First-principles data

1. the gas-phase reaction BiH2(NMe2) → BiH + HNMe2: r2SCAN-D4//PBE0-D3(BJ) (remark: not checked against measurements; spin-orbit coupling is treated only roughly) enthalpy of reaction at 298 K -19.4 kJ mol⁻¹
2. gas-phase reaction SiH3OH → SiH2OH + H: RPBE//PBE0-D3(BJ) (remark: not checked against measurements) enthalpy of reaction at 298 K 353.0 kJ mol⁻¹
3. vapor-phase conversion of AlF$_{3}$ and SiCl$_{3}$ into AlF$_{2}$ and SiCl$_{3}$F by an abstraction mechanism: PBE0-D3(BJ)//ωB97X-D3(BJ) ΔH$_{rxn}$ at 298 K 1.6 kJ mol⁻¹
4. gas-phase protolysis Ir(C2H4)2Cp + HCl → Ir(C2H4)2Cl + CpH: PBE0-D3(BJ)//ωB97X-D3(BJ) (remark: the same calculation in ωB97M-V missed its lab check on transition metals' reaction enthalpies) ΔH$_{rxn}$ at 298 K 114.9 kJ mol⁻¹
5. gas-phase reaction La(tBu)3 → LaH(tBu)2 + Me2C=CH2: r2SCAN-D4//PBE0-D3(BJ) (remark: not checked against measurements) enthalpy of reaction at 298 K 104.2 kJ mol⁻¹
6. gas-phase reaction SiHCl3 + H2O → SiHCl2(OH) + HCl: r2SCAN-D4//PBE0-D3(BJ) enthalpy of reaction at 298 K -18.3 kJ mol⁻¹
7. the gas-phase reaction Sc(N(CH3)2)3 → Sc(CH3NCH2)(N(CH3)2) + HN(CH3)2: r2SCAN-D4//PBE0-D3(BJ) (remark: not checked against measurements) enthalpy of reaction at 298 K 242.9 kJ mol⁻¹
8. the gas-phase reaction Sc(NEtMe)3 → ScH(NEtMe)2 + MeN=CHMe: PBE0-D3(BJ) (remark: not checked against measurements) enthalpy of reaction at 298 K 186.5 kJ mol⁻¹, entropy of reaction at 298 K and 1 bar 185 J/(mol K)
9. the gas-phase reaction [CH3][N]1[SiH]2[N]([CH3])[C]12[CH3] → [CH3][N]1[SiH]2[N][C]12[CH3] + CH3: r2SCAN+rVV10//PBE0-D3(BJ) enthalpy of reaction at 298 K 244.6 kJ mol⁻¹
10. gas-phase reaction TaF4(OtBu) → TaF4(OH) + Me2C=CH2: PBE0-D3(BJ) (remark: not checked against measurements) enthalpy of reaction at 298 K 90.6 kJ mol⁻¹, entropy of reaction at 298 K and 1 bar 180 J/(mol K)
11. ligand-exchange pathway from TiCl$_{4}$ + AlH$_{3}$ to TiHCl$_{3}$ + AlH$_{2}$Cl in the gas phase: PBE0-D3(BJ)//ωB97X-D3(BJ) (remark: not checked against measurements) ΔH$_{rxn}$ at 298 K 11.7 kJ mol⁻¹
12. the gas-phase addition MoO2I2 + CH3OH → Mo(OHCH2O)(OH)I2: PW6B95-D3(BJ)//ωB97X-D3(BJ) (remark: not checked against measurements) ΔH$_{rxn}$ at 298 K 14.6 kJ mol⁻¹